DFT (PBEsol) predicts that the (110) surface of GdAu2In (space group Fm-3m) (4.9 Å film) has a net magnetization of 1.8 μB/atom.

DFT (r2SCAN) gives the (100) surface of CoPtCu (space group I4mm) (6.7 Å film) a net magnetization of 0.8 μB/atom.

SCAN+rVV10 predicts that a (110) film of Pb3S2I2 (about 12 Å thick (on the ordered crystal's own axes), with Sn for the outermost Pb) has a theoretical lowest direct bandgap of 2.123 eV.

DFT (PBEsol) gives a (10-11)-oriented rhombohedral V2WMo2 surface (space group No. 166) (t_film = 3.6 Å) a D(E) averaged from about 0.2 eV below to about 0.2 eV above E_F of 1.577 states/eV per atom.

hybrid DFT (HSE06) predicts that Zn substituting for Tl (3-fold site) in LaTl2P2S7 (space group C2/m) (25% Zn) has a theoretical maximum gap around the Fermi energy of 2.225 eV and a theoretical E_LUMO − E_HOMO of 0.000 eV.

LAK predicts that rhombohedral SrMo17C18 (space group No. 160) has a D(E) averaged from about 0.4 eV below to about 0.4 eV above E_F of 0.364 states/eV per atom.

DFT (PBEsol) gives an Al_Ni center in Cu3Au-type PtNi3 (sublattice concentration 1/24) a D(E) averaged from about 0.4 eV below to about 0.4 eV above E_F of 1.473 states/eV per atom, a spin polarization near the Fermi level of -46.91 %, a net spin magnetization integrated over the cell of 16.68 μ_B and a highest spin magnetic moment among all atomic sites of 0.684 μ_B.

DFT-LDA gives a (001)-oriented tetragonal CaLaSe2 surface (space group No. 141) (t_film = 17.8 Å) (remark: doubtful: it includes the strain energy of another functional's geometry) a specific surface energy of 0.6 J/m².

r²SCAN+D3(BJ) gives monoclinic ScSbSe2Te (space group No. 8) a mean atomic volume of 28 Å^3/atom.

DFT-LDA gives a (101)-oriented tetragonal PtPd2Al surface (space group No. 140) (t_film = 4.4 Å) a WF of 5.4 eV.

vdW-DF2 gives orthorhombic ZrIBr2 (space group No. 63) (remark: doubtful: the cell's symmetry or starting geometry may have kept it from a lower structure) a D(E) averaged from about 0.4 eV below to about 0.4 eV above E_F of 0.842 states/eV per atom.

hybrid DFT (HSE06) gives the (101) surface of Zr5Fe4Co (space group P4/mmm) (9.2 Å film) a theoretical band gap of 0.0 eV.

PET-OMAD-S (machine-learned potential) predicts that an In_Cd center (site 2 of 4) in monoclinic MgCd4S2Se3 (space group No. 8) (sublattice concentration 1/12) has a substitutional energy of 0.5 eV.

r²SCAN+rVV10 predicts that a Fe_Co center (site 2 of 3) in hexagonal VCo7 (space group No. 187) (sublattice concentration 1/21) (remark: doubtful) has a substitutional energy of 0.1 eV.

DFT (PBEsol) predicts that a Hf_Sr center in trigonal SrAgCu2Sb2 (space group No. 164) (sublattice concentration 1/4) has a substitutional energy of 1.7 eV.

DFT (r2SCAN) predicts that a V_Hf^0 center (site 2 of 3) in rhombohedral Hf6NbC7 (space group No. 166) (pure-element reservoirs, 42-atom supercell) has a defect formation enthalpy ΔH_f of 9.6 eV.